Computed values

| Formula | System | Method | Remark | Mean internuclear distance r of the bonds taking part in the stretch [angstrom] |
|---|---|---|---|---|
| amorphous SiO2 with 4.1 OH per nm² | band of the O-H stretch of hydrogen-bonded OH bonded to Si (the lower in wavenumber of 2 such; one mode per cell) at the reacting site after the step (O)2Hf(NEtMe)2* + H2O → (O)2Hf(NEtMe)(OH)* + HNEtMe (earlier: Hf(NEtMe)4 binds at O-H and loses NEtMe as HNEtMe, then the grafted group loses NEtMe as HNEtMe to another O-H), 1.5 nm² cell | PBEsol | one small patch, and a learned potential made the glass; the product may have lower forms | 1.005 |